Q: What does optB88-vdW//r2SCAN+rVV10 give for HfCl4 adsorbed on a full inhibitor layer of 1,3-dimethylimidazol-2-ylidene (bound by IMe → C5H7N2* + ½ H2; 3.8 per nm²), less one molecule per cell, on clean ruthenium (0001) surface (1.57 nm² cell) (remark: not checked against measurements)?
A: The adsorption energy of the intact molecule, negative when bound is -0.96 eV.

Q: What does ωB97M-V//r2SCAN+rVV10 give for Mo(CO)6 adsorbed on a full inhibitor layer of butyltrihydroxysilane (bound by Si(nBu)(OH)3 + NH2* → SiC4H11O3* + NH3; 3.4 per nm²), less one molecule per cell, on amorphous Si3N4 film surface with NH2 and NH site densities of 4.3 and 4.3 nm⁻², respectively (1.16 nm² cell) (remark: not checked against measurements; one patch of a glass that a learned potential made; the reference layer relaxed to a lower form; the slab has a lower form)?
A: The adsorption energy of the intact molecule, negative when bound is -0.88 eV.

Task: estimate the optB88-vdW//r2SCAN+rVV10 result for tetrakis(dimethylamido)zirconium adsorbed on a full inhibitor layer of bis(dimethylamino)dimethylsilane (bound by SiMe2(NMe2)2 + H* → SiC4H12N* + C2H7N; 2.1 per nm²) on non-crystalline SiO2 with 4.1 surface OH groups per square nanometer (1.45 nm² cell) (remark: not checked against measurements; one patch of a glass that a learned potential made; the slab has a lower form).
Answer: adsorption energy of the intact molecule, negative when bound -1.00 eV

Q: What does optB88-vdW//r2SCAN+rVV10 give for 2,2,6,6-tetramethyl-3,5-heptanedione (enol) adsorbed on clean TiN (100) facet (1.78 nm² cell) (remark: not checked against measurements)?
A: The adsorption energy of the intact molecule, negative when bound is -2.16 eV.